Simulation summary

crystal	symmetry	system	method	remark	result	measured
Sn2PbSi	P3m1	on the lattice of Sn2GeSi	r²SCAN+SOC	-	density of states within about 0.2 eV of the Fermi level 0.156 states/eV per atom	-
Sr2AuP	R-3m	-	PET-OMAD-S (machine-learned potential)	-	lowest optical phonon at the zone centre (negative if imaginary) 67.24 cm⁻¹	-
InAl3P2As2	R3m	+2% biaxial strain in the (0001) plane, other dimensions held	HSE	-	calculated smallest direct gap 2.255 eV; energy relative to the unstrained cell 10.48 meV/atom; mean in-plane stress, positive in tension 3.502 GPa	-
SbN9	R-3	at 4 GPa	r²SCAN+D3(BJ)	-	calculated smallest direct gap 2.630 eV	-
Mn4Pd4Ge	I4/mmm	-	r²SCAN	not the ground state; without LO-TO splitting	highest zone-center phonon 253 cm⁻¹	-
TiTaWGa	F-43m	on the lattice of TiTaWAl	SCAN+rVV10	doubtful	mean Fermi velocity 1.948 10⁵ m/s	-
Sc2MoZn5	I4mm	-	AM05	doubtful: it includes the strain energy of another functional's geometry	formation energy -0.1 eV per atom	-
ordered AlP0.5As0.5	P-4m2	+1.2% uniaxial strain along [001]	PET-MAD-S 1.6 (machine-learned potential)	-	volume 22 Å³ per atom	-
γ′-trinickel aluminide	Pm-3m	+2% uniaxial strain along [001]	optB86b-vdW	-	magnetic moment 0.2 μB per atom	unstrained Ni3Al (L12, Pm-3m): saturation moment per atom 0.0575 μB
Rb2VF4	I4/mmm	-1% biaxial strain in the (001) plane	PBEsol+DMFT	-	calculated band gap 3.6 eV	-
Cu3ScAl2O6	C2/m	-	HSE	-	calculated band gap 3.6 eV	-
Na6H4IBr	C2/m	-	PET-OMat-S (machine-learned potential)	-	lowest optical phonon at the zone centre (negative if imaginary) 48.79 cm⁻¹	-
Pb2CaAsBr2Cl	P4/mmm	on the lattice of Pb2CaSbBr2Cl	DFT-LDA	-	density of states within about 0.2 eV of the Fermi level 0.150 states/eV per atom	-
Ti2SnN	R-3m	-	HSE	-	volume 15 Å³ per atom	-
MgBe2Zn2Se5	R3m	on the lattice of MgBe2Zn2S5	DD-r²SCANH	-	calculated band gap 3.6 eV	-
Li2HfWO6	R-3	-	GGA-PBEsol	-	electron effective mass 0.66 electron masses	-
SiGeTe2I2	P-1	-	r²SCAN+rVV10	-	formation energy -0.3 eV per atom	-
Cu4Zr2Se3S3	Cm	-	PBEsol0+SOC	-	calculated band gap 1.8 eV	-
potassium thioantimonite (K3SbS3)	R3m	-	GGA-PBEsol	-	volume 30 Å³ per atom	-
NbCo4Ag	F-43m	-	vdW-DF	doubtful	volume 13 Å³ per atom	-
CdLu2SiO6	R-3	-	SevenNet-l3i5 (machine-learned potential)	-	lowest optical phonon at the zone centre (negative if imaginary) 97.86 cm⁻¹	-
Nb3W4Mo	P4/mmm	-	r²SCAN+SOC	-	density of states within about 0.2 eV of the Fermi level 0.468 states/eV per atom	-
Cs2MoF5	P4/mmm	+1.5% biaxial strain in the (001) plane	PET-OMat-S (machine-learned potential)	not the ground state	lowest optical phonon at the zone centre (negative if imaginary) 31.47 cm⁻¹	-
TaNb3Mo2C3	P3m1	-	r²SCAN	-	formation energy -0.5 eV per atom	-